Computed values

[GGA-PBE] monoclinic AlAsInSb (Pm): bulk modulus = 48 GPa
[GGA-PBE] rock-salt scandium mononitride, vanadium-for-Sc substitution, 1 of 16 replaced: lattice constant a = 4.482 Å, mean distance from the doped site to its 6 nearest neighbours = 2.163 Å, change in volume per atom = -1.891 %
[GGA-PBE] cubic AlGa7N8 (F-43m): energy of formation = -0.57 eV per atom
[GGA-PBEsol] Cs4Cd3PbBr12 (Im-3m): energy of formation = -1.39 eV per atom
[PBE0@PBE] scheelite-type lead(II) tungstate (I4_1/a): calculated band gap = 5.04 eV [lab value: band gap = 3.9 eV (scheelite)]
[DFT-LDA] tetragonal F4GaRb (I-4m2), (100) surface plane, film 7.4 angstroms in thickness: mean distance to the nearest neighbour = 1.992 Å, distance between the film's outermost nuclei = 6.490 Å, shortest distance between two atoms = 1.830 Å
[GGA-PBE] tetragonal O4TiV (I-4m2), (100) surface plane, film 5.7 angstroms in thickness: mean distance to the nearest neighbour = 1.847 Å, distance between the film's outermost nuclei = 4.585 Å, shortest distance between two atoms = 1.748 Å
[GGA-PBE] orthorhombic cuprous sulfide (Cmcm), P_S defect, 1 of 8 replaced: substitution energy = 0.54 eV
[GGA-PBEsol] hexagonal AgLi (P6_3/mmc), (10-10) surface plane, film 12.7 angstroms in thickness (remark: doubtful: it includes the strain energy of another functional's geometry): surface energy = 0.78 J/m²
[PET-OMat-S (machine-learned potential)] Ta5AuS (F-43m), neutral Au vacancy, 28-atom cell, from the pure elements: defect formation energy = 1.76 eV
[GGA-PBEsol] FeAs2 (Pnnm), Rh substituting for Fe, 1 in 8: substitution energy = -0.34 eV
[MACE-MPA-0 (machine-learned potential)] triclinic Al3GePd2Pt2 (P1): shear modulus (Hill average) = 53.85 GPa, Young's modulus (Hill average) = 144.2 GPa, highest zone-centre vibration of the computed cell = 286.9 cm⁻¹, energy of mixing from Pd4Al3Ge and Pt4Al3Ge in the R3 structure = -26.21 meV/atom, Poisson's ratio (Hill average) = 0.339, longitudinal speed of sound in a polycrystal = 4.570 km/s
[GGA-PBE] R8 Si (R-3), (10-11) surface, 15.1 Å film, hydrogen-capped: surface energy relative to the bulk and H2 molecules = 0.111 J/m²
[PET-OMAD-S (machine-learned potential)] trigonal B3P2Sb (P3m1), (11-20) surface plane, film 6.8 angstroms in thickness: surface energy = 1.42 J/m²
[GGA-PBEsol] rhombohedral Al2CTe (R3m) (remark: doubtful: it includes the strain energy of another functional's geometry): energy of formation = 0.07 eV per atom
[GGA-PBEsol] trigonal MoN2W (P3m1), neutral V_N defect (next to 3 Mo and 1 W), 36-atom simulation cell: density of states within about 0.4 eV of the Fermi level = 0.665 states/eV per atom
[GGA-PBE] Rh, (001) film, about 12 Å thick, with Pt for the outermost Rh: mean distance to the nearest neighbour = 2.695 Å, height between the outermost atoms = 9.600 Å, distance from a replaced site to the nearest atom of the rest of the film = 2.728 Å
[AM05] tetragonal FNSrZn (P4/nmm): volume = 14.1 Å³ per atom
[DFT-LDA] L11 PdPt (remark: doubtful): density of states within about 0.4 eV of the Fermi level = 1.523 states/eV per atom
[DFT-LDA] monoclinic As2Hf2Mn (Cm): density of states within about 0.4 eV of the Fermi level = 0.630 states/eV per atom, spin polarisation near the Fermi level = 2.73 %, largest spin moment on one atom = 2.392 μB
[GGA-PBEsol] cubic iron monoaluminide (Pm-3m), (110) surface plane, film 8.0 angstroms in thickness: mean distance to the nearest neighbour = 2.474 Å, distance between the film's outermost nuclei = 6.514 Å, shortest distance between two atoms = 2.459 Å
[PBEsol+D3(BJ)] rhombohedral Al2NP (R3m), neutral P_Al defect (4-fold site), 28-atom simulation cell: net spin moment of the cell = 0.000 μB, largest spin moment on one atom = 0.000 μB
[rVV10] H4FeMnO4 (P2/m), Cu substituting for Mn, 1 in 4 (remark: not the ground state): calculated gap between filled and empty levels = 0.000 eV
[GGA-PBEsol] cubic Ba2O6SnTa (Fm-3m): volume = 14.9 Å³ per atom